## CoNi2ZnN in P4/mmm
DFT-r2SCAN results
formation energy per atom: -0.14 eV/atom

## VIr2Pd in Ama2
DFT-r2SCAN results
formation energy per atom: -0.38 eV/atom

## Y2CuGa in P2_1/m
DFT-r2SCAN results
formation energy per atom: -0.47 eV/atom

## SrPb2O2Te in P2_1/m
r2SCAN+rVV10 results
formation energy per atom: -1.61 eV/atom

## MnSb2Te4 in C2/m
r2SCAN+rVV10 results
formation energy per atom: -0.24 eV/atom

## BiRuF6 in R-3
DFT-r2SCAN results
formation energy per atom: -2.16 eV/atom

## HgSnBi2 in I-42d
r2SCAN+rVV10 results
formation energy per atom: 0.14 eV/atom

## Ba2InGa3 in Cm
DFT-r2SCAN results
formation energy per atom: -0.55 eV/atom

## C9H8O4 in P-1
r2SCAN+rVV10 results
formation energy per atom: -0.30 eV/atom

## Fe2Ni3Pd3 in Pmmm
DFT-r2SCAN results
formation energy per atom: -0.10 eV/atom

## U3NbSb5 in P63/mcm
r2SCAN+rVV10 results
formation energy per atom: -0.58 eV/atom

## YbAuSb in P6_3mc
DFT-r2SCAN results
formation energy per atom: -0.91 eV/atom

## Na3Sr(BO3)2 in P-3m1
DFT-r2SCAN results
formation energy per atom: -2.31 eV/atom

## FeNi2 in Cm
DFT-r2SCAN results
formation energy per atom: -0.03 eV/atom

## La3ZrSb5 in P6_3/mcm
r2SCAN+rVV10 results
formation energy per atom: -1.25 eV/atom

## Hg3ReF6 in C2/m
r2SCAN+rVV10 results
formation energy per atom: -1.73 eV/atom

## C10H20O7 in P-1
r2SCAN+rVV10 results
formation energy per atom: -0.52 eV/atom

## CaFeCoC2 in I-4m2
DFT-r2SCAN results
formation energy per atom: -0.01 eV/atom

## CaCu9In2 in R-3m
DFT-r2SCAN results
formation energy per atom: -0.10 eV/atom

## Sr4Al6O12S in I-43m
DFT-r2SCAN results
formation energy per atom: -3.24 eV/atom

## HfZr3O in Pm-3m
DFT-r2SCAN results
formation energy per atom: -1.18 eV/atom

## FeCoGa in I4mm
DFT-r2SCAN results
formation energy per atom: -0.12 eV/atom

## SrFe2I8 in C2/m
r2SCAN+U+rVV10 results
formation energy per atom: -0.68 eV/atom

## Tl3CeBi2Se6 in C2/m
r2SCAN+rVV10 results
formation energy per atom: -0.86 eV/atom

## Zr2PdZn16 in R3m
DFT-r2SCAN results
formation energy per atom: -0.25 eV/atom

## CaPt2Si in P6_222
DFT-r2SCAN results
formation energy per atom: -1.07 eV/atom

## KAg2RhCl6 in R-3
r2SCAN+rVV10 results
formation energy per atom: -1.07 eV/atom

## Y6VBi2 in P-62m
r2SCAN+rVV10 results
formation energy per atom: -0.51 eV/atom

## Tl2CeScSe4 in P2/m
r2SCAN+rVV10 results
formation energy per atom: -1.49 eV/atom

## TlAgMg2S4 in I-42m
DFT-r2SCAN results
formation energy per atom: -0.93 eV/atom

## RhIn4 in P4/mmm
DFT-r2SCAN results
formation energy per atom: -0.25 eV/atom

## HfZrAu6 in Pmm2
DFT-r2SCAN results
formation energy per atom: -0.53 eV/atom